First-principles data

amorphous InGaZnO4 cooled from the melt at 3 K/ps, O atom (bonded to 2 In, 1 Ga and 1 Zn; 3.60 Å from the defect) at an O vacancy (charge 0; the missing O was bonded to 3 In and 1 Zn; nearest metals Zn at 1.7 Å, In at 1.8 Å, In at 2.6 Å, In at 3.1 Å and In at 3.3 Å)
functional: DFT-r2SCAN
remark: such values missed their lab check; a learned potential made the glass
nuclear quadrupole coupling constant C_Q of ¹⁷O: 1.58 MHz
EFG tensor asymmetry: 0.80